Compound & Symmetry & Case & Theory & Maximum first-shell At–neighbour separation r$_{max}$ [angstrom] & ΔV/V [%] \\
\hline
AtIBr2 & Cmc21 & at 2 GPa & rVV10 & 2.971 & -10.65 \\